DFT results

NaCuMoN2 [P-4m2] / PBE+D2 / electronic DOS in a window of about ±0.4 eV centered on the Fermi energy: 0.523 states/eV per atom